First-principles data

With G0W0+BSE, we obtain for a nanosheet of Bi2Se2Te (R3m) (1L) a binding energy of the lowest direct exciton of 0.270 eV and an energy of the lowest bright exciton of 1.492 eV.
With HSE06+BSE, we obtain for a sheet of Hf2SnS6 (P-31m) (1 layer) a binding energy of the lowest direct exciton of 0.803 eV and an energy of the lowest bright exciton of 1.719 eV.
With HSE06+BSE, we obtain for the (001) surface of TlK2Cl3 (Immm) (6.7 Å thick film) a binding energy of the lowest direct exciton of 1.747 eV and an energy of the lowest bright exciton of 2.793 eV.
Calculations on moganite (SiO2) with HSE06+BSE yield a binding energy of the lowest direct exciton of 1.071 eV and a refractive index at 589 nm with excitons of 1.582. In the lab, SiO2 (cristobalite) shows a refractive index of 1.487 (at 589 nm). In the lab, SiO2 (α-quartz, P3121) shows an exciton binding energy of 0.6 eV (single crystal, approximate, absorption edge minus first exciton peak).
With HSE06+BSE, we obtain for a nanosheet of RhPCl2 (P3m1) (layer count 2) a binding energy of the lowest direct exciton of 0.388 eV and an energy of the lowest bright exciton of 2.443 eV.
Calculations on ordered Hf0.5Zr0.5Si0.5Ge0.5O4 (I-4m2) with HSE06+BSE yield a binding energy of the lowest direct exciton of 0.684 eV, an energy of the lowest bright exciton of 6.168 eV and a refractive index at 589 nm with excitons of 2.048.
With G0W0+BSE, we obtain for LiCu2TaSe2S2 (P2) a binding energy of the lowest direct exciton of 0.678 eV.
With HSE06+BSE, we obtain for a sheet of Ga2TeSe (Pnma) (1 layer) a binding energy of the lowest direct exciton of 0.505 eV and an energy of the lowest bright exciton of 2.020 eV.
Calculations on the (100) surface of AuLiS2 (C2/m) (6.7 Å thick film) with HSE06+BSE yield a binding energy of the lowest direct exciton of 0.850 eV and an energy of the lowest bright exciton of 1.796 eV.
With HSE06+BSE, we obtain for CaH4O2BrCl (Cm) a binding energy of the lowest direct exciton of 1.173 eV, an energy of the lowest bright exciton of 5.240 eV, an onset of strong absorption (10 per μm) of 5.109 eV, a reflectance at 589 nm of 7.028 % and a refractive index at 589 nm of 1.722.
With HSE06+BSE, we obtain for a nanosheet of MoTe2 (P-6m2) (1L) a binding energy of the lowest direct exciton of 0.402 eV and an energy of the lowest bright exciton of 1.077 eV.
With HSE06+BSE, we obtain for the (010) surface of HgCu2SiS3Se (Cm) (3.9 Å thick film) a binding energy of the lowest direct exciton of 1.480 eV and an energy of the lowest bright exciton of 1.525 eV.
With HSE06+BSE, we obtain for a nanosheet of Al2S2Se (C2/m) (1L) a binding energy of the lowest direct exciton of 1.347 eV and an energy of the lowest bright exciton of 2.381 eV.
Calculations on a nanosheet of CdCaI4 (C2/m) (1L) with G0W0+BSE yield a binding energy of the lowest direct exciton of 1.344 eV and an energy of the lowest bright exciton of 4.086 eV.
With HSE06+BSE, we obtain for the (100) surface of CuSrSF (P4/nmm) (5.8 Å thick film) a binding energy of the lowest direct exciton of 1.182 eV and an energy of the lowest bright exciton of 1.465 eV.
Calculations on the (001) surface of PdRb2H2 (I4/mmm) (6.3 Å thick film) with HSE06+BSE yield a binding energy of the lowest direct exciton of 0.848 eV and an energy of the lowest bright exciton of 0.886 eV.